Computed values

| formula | space group | system | theory | result |
|---|---|---|---|---|
| scandium gallium aluminum nitride (ScGa2AlN4) | P3m1 | (0001)-plane biaxial strain: -1.5% | OFR2 | mean atomic volume 11.6 Å^3/atom |
| Pt-Ni-Al compound PtNiAl2 | I-4m2 | - | r²SCAN+rVV10 | DOS within ~0.2 eV of E_F 0.229 states/eV per atom; average Fermi velocity 8.047 10⁵ m/s; Drude plasma energy ħω_p averaged over directions 5.666 eV; in-plane Drude plasma frequency 6.254 eV; c-axis Drude plasma frequency 4.252 eV; ⟨ρλ⟩ (orientational average) 13.45 10⁻¹⁶ Ω m² |